Computed values

[harmonic transition-state theory on RPBE//rev-vdW-DF2] loss of one Cl atom from adsorbed IrCl(CO)3 to the Ir(111) surface, leaving Ir(CO)3* and Cl*, at a NH precoverage of 5.8 per nm², periodic surface cell of 1.03 square nanometres (remark: a bond is so stretched that an adsorbate may be little more than its pieces; the layer rearranges into a higher form than its reference, and a lower one may exist; the saddle has no imaginary mode on a rigid slab; may be too fast, as any rise to the separated fragments isn't counted): lg(k_fwd/s⁻¹) at 200 °C = 8.8, lg(k_fwd/s⁻¹) at 300 °C = 9.5, lg(k_fwd/s⁻¹) at 400 °C = 10.0
[harmonic transition-state theory on rev-vdW-DF2] surface reaction RhF6(ads) + Si(ads) → RhF5(ads) + SiF(ads) on Rh(111) bearing 9.9 preadsorbed Si per nm², periodic surface cell of 1.01 square nanometres (remark: this method missed its lab check on clean surfaces' barriers; an adsorbed state may be short-lived; it may split as it lands; the surface itself rearranges; only an estimate, as no saddle converged; may be too fast, as any rise to the separated fragments isn't counted): log10(k_f/s⁻¹) at 200 °C, per site at unit coverages = 5.5, log10(k_f/s⁻¹) at 300 °C, per site at unit coverages = 6.7, log10(k_f/s⁻¹) at 400 °C, per site at unit coverages = 7.6